Simulation summary

Task: estimate the PBE+D3(BJ) result for a S_Nb⁰ center in trigonal NbMoS₂Se₂ (space group P3m1) (24-atom supercell at -0.8% equibiaxial strain parallel to (0001), pure elements as reservoirs).
Answer: formation enthalpy 4.47 eV

Task: estimate the DFT (r2SCAN) result for a neutral V vacancy (site 1 of 2) in HfTiV2O8 (space group Cmm2) (24-atom cell, from the pure elements) (remark: doubtful: it includes the strain energy of another functional's geometry).
Answer: formation enthalpy 8.33 eV

Q: What does optB88-vdW give for a v_Si⁰ center in trigonal ordered Sn₀.₅Si₀.₅C (space group P3m1) (36-atom supercell, referenced to the pure elements) (remark: doubtful: it includes the strain energy of another functional's geometry)?
A: The formation enthalpy is 6.91 eV.

Q: What does MACE-MPA-0 (machine-learned potential) give for a v_S⁰ center in cubic Rb₄GeS₄ (space group P4̄3m) (36-atom supercell, referenced to the pure elements)?
A: The formation enthalpy is 1.66 eV.

Task: estimate the DFT (r2SCAN) result for an In_Sb⁰ center in trigonal InSb (indium antimonide) (space group P3m1) (Sb-rich environment, 36 atoms per supercell) (remark: doubtful: it includes the strain energy of another functional's geometry).
Answer: formation enthalpy 1.91 eV

Task: estimate the DFT-LDA result for a Nᵢ⁰ center in beta-zirconium monosilicide (space group Cmcm) (Zr-rich environment, 24 atoms per supercell) (remark: doubtful: it includes the strain energy of another functional's geometry).
Answer: formation enthalpy -0.78 eV

Q: What does PET-OMat-S (machine-learned potential) give for a v_Si⁰ center (6-fold site) in orthorhombic GeSi₂N₄ (space group Imma) (28-atom supercell, referenced to the pure elements)?
A: The formation enthalpy is 8.46 eV.

Q: What does PET-OMAD-S (machine-learned potential) give for a neutral N vacancy in ZrN (space group P63/mmc) (under +0.8% of biaxial strain in the (0001) plane, 36-atom cell, Zr-rich)?
A: The formation enthalpy is -0.65 eV.

Q: What does DFT (PBE) give for a v_W⁰ center in tetragonal ZrW₂ (space group I4₁/amd) (biaxially strained by -2.4% in the (001) plane, supercell of 24 atoms, tungsten-rich)?
A: The formation enthalpy is 3.74 eV.

Q: What does PET-OMat-S+D3(BJ) (machine-learned potential) give for a v_S⁰ center (site 2 of 2) in orthorhombic WMoS₂Te₂ (space group Pmn2₁) (24-atom supercell, referenced to the pure elements)?
A: The formation enthalpy is 2.97 eV.

Q: What does DFT (PBE) give for a v_K⁰ center (5-fold site) in tetragonal K₄PtNiH₄ (space group P4/mmm) (30-atom supercell, referenced to the pure elements) (remark: doubtful: it includes the strain energy of another functional's geometry)?
A: The formation enthalpy is 0.70 eV.

Task: estimate the DFT (PBE) result for a v_Ga⁰ center in rhombohedral In₃GaAs₂Sb₂ (space group R3m) (32-atom supercell, referenced to the pure elements).
Answer: formation enthalpy 2.23 eV

Task: estimate the DFT (PBEsol) result for a Bᵢ⁰ center in half-Heusler yttrium platinum bismuthide (24-atom supercell, referenced to the pure elements).
Answer: formation enthalpy 3.50 eV

Task: estimate the DFT (PBE) result for an Oᵢ⁰ center in tetragonal W₂B (ditungsten boride) (space group I4/mcm) (biaxially strained by -2% in the (001) plane, supercell of 24 atoms, tungsten-rich).
Answer: formation enthalpy 1.66 eV

Q: What does LAK give for a v_Sc⁰ center (site 3 of 3) in orthorhombic Sc₃InAlN₅ (space group Imm2) (30-atom supercell, referenced to the pure elements) (remark: doubtful: it includes the strain energy of another functional's geometry)?
A: The formation enthalpy is 9.49 eV.

Q: What does PBE+D3 give for a neutral As vacancy (next to 4 Ga) in Ga2Al2P3As (space group Pm) (32-atom cell, from the pure elements) (remark: doubtful: it includes the strain energy of another functional's geometry)?
A: The formation enthalpy is 2.89 eV.

Task: estimate the DFT-LDA result for a Liᵢ⁰ center in rhombohedral ordered W₀.₅Mo₀.₅S₂ (space group R3m) (24-atom supercell, referenced to the pure elements) (remark: doubtful: it includes the strain energy of another functional's geometry).
Answer: formation enthalpy -0.57 eV

Task: estimate the DFT (PBE) result for a v_Ti⁰ center (site 2 of 2) in hexagonal barium titanate (space group P6₃/mmc) (30-atom supercell, referenced to the pure elements).
Answer: formation enthalpy 14.42 eV

Q: What does DFT-LDA give for a neutral K vacancy in KMgP (space group P4/nmm) (24-atom cell, from the pure elements) (remark: doubtful: it includes the strain energy of another functional's geometry)?
A: The formation enthalpy is 2.18 eV.

Task: estimate the PBE+D3(BJ) result for a Se_W⁰ center (site 1 of 4) in trigonal ordered WS₀.₂₅Se₁.₇₅ (space group P3m1) (36-atom supercell, referenced to the pure elements).
Answer: formation enthalpy 4.92 eV

Q: What does DFT (PBEsol) give for a Sc_In⁰ center in monoclinic ScCu₃In₂O₆ (space group C2/m) (36-atom supercell, referenced to the pure elements)?
A: The formation enthalpy is -5.02 eV.

Q: What does DFT (PBE) give for a neutral Si vacancy (next to 4 Ge) in Si4Ge3Sn (space group P3m1) (32-atom cell, from the pure elements)?
A: The formation enthalpy is 1.90 eV.

Task: estimate the revPBE+D3(BJ) result for a neutral Rb-on-Cs antisite in CsRbGa2S4 (space group C2) (32-atom cell, from the pure elements) (remark: doubtful: it includes the strain energy of another functional's geometry).
Answer: formation enthalpy 0.15 eV

Q: What does DFT-LDA give for a v_Si⁰ center (next to 3 C) in trigonal GeSi₃C₃Sn (space group P3m1) (32-atom supercell, referenced to the pure elements) (remark: doubtful: it includes the strain energy of another functional's geometry)?
A: The formation enthalpy is -0.56 eV.

Q: What does DFT (PBEsol) give for a Li_N⁰ center in β-lithium nitride (Li-rich environment, 24 atoms per supercell)?
A: The formation enthalpy is 5.10 eV.

Task: estimate the PW91 result for a Zn_Te⁰ center (site 5 of 6) in trigonal CdHgZn₄Te₆ (space group P3m1) (36-atom supercell, referenced to the pure elements) (remark: doubtful: it includes the strain energy of another functional's geometry).
Answer: formation enthalpy 2.21 eV

Q: What does DFT (PBE) give for a S_Se⁰ center (site 2 of 2) in trigonal ordered ZnS₀.₅Se₀.₅ (space group P3m1) (32-atom supercell, referenced to the pure elements)?
A: The formation enthalpy is -0.23 eV.

Task: estimate the rev-vdW-DF2 result for an Inᵢ⁰ center in rhombohedral ordered InSe₀.₅S₀.₅ (space group R3m) (28-atom supercell, referenced to the pure elements) (remark: doubtful).
Answer: formation enthalpy 1.56 eV

Q: What does DFT (r2SCAN) give for a Hᵢ⁰ center in C49 titanium disilicide (space group Cmcm) (Si-rich environment, 30 atoms per supercell) (remark: doubtful: it includes the strain energy of another functional's geometry)?
A: The formation enthalpy is 1.26 eV.

Q: What does DFT-LDA give for a v_Na⁰ center (site 3 of 4) in tetragonal Na₆AsPS₈ (space group P4̄) (32-atom supercell, referenced to the pure elements) (remark: doubtful: it includes the strain energy of another functional's geometry)?
A: The formation enthalpy is 3.03 eV.

Q: What does TPSS give for a v_N⁰ center (next to 3 Ge) in tetragonal ordered Ge₂.₅Si₀.₅N₄ (space group I4̄) (28-atom supercell, referenced to the pure elements) (remark: doubtful: it includes the strain energy of another functional's geometry)?
A: The formation enthalpy is 2.02 eV.

Q: What does MACE-MPA-0 (machine-learned potential) give for a neutral Se interstitial in 2H-NbSe2 (space group P63/mmc) (24-atom cell, Nb-rich) (remark: doubtful: it includes the strain energy of another functional's geometry)?
A: The formation enthalpy is 3.59 eV.